DFT results

Mn6InGaN2 (P4/mmm, No. 123) (-1.5% equibiaxial strain in (001)) was studied in MACE-MPA-0 (machine-learned potential), where its E_strained − E_unstrained equals 3.977 meV atom⁻¹ and its average in-plane stress (σ_xx + σ_yy)/2 (tensile > 0) equals -3.702 GPa.
Within DFT (PBEsol), Cs2PbO3 (Cmcm, No. 63) (under biaxial strain of +3% in the (001) plane, other dimensions fixed) (remark: doubtful) is found to have a hole effective mass (harmonic mean over directions) of 2.718 m0 and an E_strained − E_unstrained of 9.949 meV atom⁻¹.
Within DFT (PBEsol), Ta (Im-3m) is found to have a density of states within about 0.2 eV of the Fermi energy of 1.305 states/eV per atom, an average v_F of 6.127 10⁵ m/s and a T_m of 3065 K. As measured, it has a melting point of 2996 °C, or 3269 K (cubic).
Within DFT (PBEsol), ZrTi2N3 (P2/m, No. 10) (under uniaxial strain of +2.4% in the [010] direction) is found to have a density of states within about 0.4 eV of the Fermi energy of 0.412 states/eV per atom, an E_strained − E_unstrained of 6.894 meV atom⁻¹ and a σ (uniaxial, tension positive) of 9.056 GPa.